Formula & Symmetry & Case & Method & Remark & Energy of formation [eV/atom] & expt. \\
\hline
PtNi₃Ta₈ & Ibam & - & HSE06 hybrid DFT & doubtful: it includes the strain energy of another functional's geometry & -0.31 & - \\
BiMnLi & P4/nmm & - & DFT (PBEsol) & not the ground state & 0.14 & - \\
NbCu₃Te₄ & I-42m & - & HSE06 hybrid DFT & - & -0.21 & - \\
COS & R3m & - & SevenNet-l3i5+D3(BJ) (machine-learned potential) & - & -0.53 & - \\
ScAlGe₂O₇ & C2 & - & revTPSS & doubtful: it includes the strain energy of another functional's geometry & -2.42 & - \\
ordered NbReSe₂.₅Te₁.₅ & P3m1 & - & rev-vdW-DF2 & - & -0.35 & - \\
Pd3Fe7 & C2/m & spins ferromagnetic & r2SCAN meta-GGA & - & -0.01 & - \\
Bi₄Sc₅Se & Immm & - & SevenNet-l3i5 (machine-learned potential) & - & -0.86 & - \\
CrCdTlI₆ & P312 & - & rMS-RPBEl & doubtful: it includes the strain energy of another functional's geometry & -0.48 & - \\
ordered InSb₀.₆As₀.₄ & C2 & - & PET-OMat-S (machine-learned potential) & - & -0.15 & - \\
AlNiFeTi & F-43m & - & r2SCAN meta-GGA & doubtful & -0.49 & - \\
ordered Ge₀.₅Sn₀.₅Hf₂C₂ & I-4 & - & WC & doubtful: it includes the strain energy of another functional's geometry & 0.07 & - \\
SnFeMnV & F-43m & - & HSE06 hybrid DFT & doubtful: it includes the strain energy of another functional's geometry & 0.56 & - \\
Fe₂NbSi & Fm-3m & - & RPA@PBEsol & doubtful: it includes the strain energy of another functional's geometry & -0.29 & - \\
TiCuSrH₆ & F-43m & - & PET-OMat-S (machine-learned potential) & - & -0.06 & - \\
Au₃LuAs₂ & C2/m & - & r2SCAN meta-GGA & doubtful: it includes the strain energy of another functional's geometry & -0.36 & - \\
Al₄GaN₂P₃ & I-4m2 & - & DFT (PBEsol) & - & -0.66 & - \\
CrIrTlO₆ & P312 & - & SOGGA & doubtful & -1.09 & - \\
ordered GaSe₀.₅S₀.₅ & P2₁/m & - & DFT-LDA & - & -0.63 & - \\
Hf₂La₂O₅Se₂ & I4/mmm & - & AM05 & doubtful: it includes the strain energy of another functional's geometry & -3.09 & - \\
MoW2Se3Te3 & P3m1 & - & SG4 & doubtful: it includes the strain energy of another functional's geometry & -0.18 & - \\
CuMo₄GeC₂ & P-6m2 & - & DFT (PBEsol) & - & -0.02 & - \\
PtB & I4₁/amd & - & DFT-LDA & doubtful: it includes the strain energy of another functional's geometry & 0.13 & - \\
Ti₂TaO₆ & P-31c & - & DFT (PBEsol) & - & -2.97 & - \\
Al₇Lu₃ & Cmmm & - & r2SCAN meta-GGA & - & -0.31 & - \\
Ga₂Y₆O & Fm-3m & - & HSE06 hybrid DFT & doubtful: it includes the strain energy of another functional's geometry & -0.91 & - \\
TiHf₂Si₂ & C2/m & - & DFT-LDA & doubtful: it includes the strain energy of another functional's geometry & -0.72 & - \\
USrBa₂O₆ & Fm-3m & - & HSE06 hybrid DFT & - & -3.14 & USrBa2O6 (perovskite type): formation enthalpy -3257.3 kJ/mol (298.15 K, solution calorimetry) \\
NiOsF₆ & R-3 & - & TPSS & doubtful: it includes the strain energy of another functional's geometry & -1.60 & - \\
SnVW₂S₈ & P3m1 & - & PET-OMat-S (machine-learned potential) & doubtful: it includes the strain energy of another functional's geometry & -0.48 & - \\
W₄VS₉Te & R3m & - & rev-vdW-DF2 & - & -0.86 & - \\
MnCuKCl₆ & P312 & - & DFT (PBEsol) & doubtful & -1.07 & - \\